* orthorhombic CaBi<sub>2</sub>Ta<sub>2</sub>O<sub>9</sub> (calcium bismuth tantalate) (space group Cmc2<sub>1</sub>), Sn<sub>Bi</sub> defect, in the growth that favours it most: r2SCAN with HSE06 band edges formation energy with Fermi level at valence band top (charge +1) -0.94 eV, formation energy with Fermi level at valence band top (charge 0) 1.72 eV, formation energy with Fermi level at valence band top (charge -1) 4.01 eV